formula, symmetry, system, method, remark, substitution energy [eV]
alpha-SrSiO3, C2/c, "Ba substituting for Sr (site 1 of 2), 1 in 6", WC, doubtful: it includes the strain energy of another functional's geometry, 0.26
Bi2STeI2, -, "selenium atom occupying an iodine lattice site (site 2 of 2) in a sheet, substituted fraction x = 1/12", HSE06, doubtful: it includes the strain energy of another functional's geometry, 1.53
AgBO2, I-42d, "P substituting for O, 1 in 16", HSE06, doubtful: it includes the strain energy of another functional's geometry, 3.64
Ti4Co7Ge6, Im-3m, "Zr substituting for Ti, 1 in 8", PBEsol, -, -0.32
Nb4Ba5O15, P-3m1, "cadmium atom occupying a niobium lattice site (3-fold site), substituted fraction x = 1/4", AM05, doubtful: it includes the strain energy of another functional's geometry, 11.09
bismuth oxytelluride, I4/mmm, "gadolinium atom occupying a bismuth lattice site, substituted fraction x = 1/10", HSE06, -, -5.58
Sr2MgAu4In3, C222, "Cd substituting for Au (site 1 of 3), 1 in 12", vdW-DF-C09, doubtful: it includes the strain energy of another functional's geometry, 0.28
Al2LaBaGe2, P-3m1, "gallium atom occupying an aluminum lattice site, substituted fraction x = 1/8", PBEsol, -, -0.20
layered perovskite distrontium titanate, -, "cerium atom occupying a titanium lattice site, substituted fraction x = 1/5", HSE06, doubtful: it includes the strain energy of another functional's geometry, 1.36
V2MgO4, I4_1/amd, "antimony atom occupying a vanadium lattice site, substituted fraction x = 1/8", r2SCAN, doubtful: the reference from which the result counts may be unsound, 4.59
Ga3InTe3Se, P3m1, "arsenic atom occupying a selenium lattice site, substituted fraction x = 1/4", r²SCAN+D3(BJ), doubtful, 1.44
Ni9Hf2As, P4/mmm, "bismuth atom occupying an arsenic lattice site, substituted fraction x = 1/4", PET-OMat-S (machine-learned potential), -, 1.38